Computed values

cobalt carbodiimide (CoCN2) [P63/mmc] was studied in r2SCAN meta-GGA, where its AFM–PM transition temperature TN equals 244 K, its paramagnetic Curie–Weiss temperature equals -178 K, its energy span of the magnon dispersion equals 89 meV and its lowest magnon propagation speed equals 9.2 km s⁻¹.
potassium copper titanium chloride (KCu2TiCl8) [P-1] was studied in r²SCAN+U+rVV10, where its AFM–PM transition temperature TN equals 11 K.
Measurements on EuPb3 (Pm-3m) find a Néel temperature of 20 K (in 6.5 kOe field, magnetic measurements). intermetallic EuPb3 [Pm-3m] was studied in r²SCAN+U, where its AFM–PM transition temperature TN equals 21 K and its TMF equals 30 K.
intermetallic CrRh [Pmma] was studied in r2SCAN meta-GGA, where its AFM–PM transition temperature TN equals 754 K.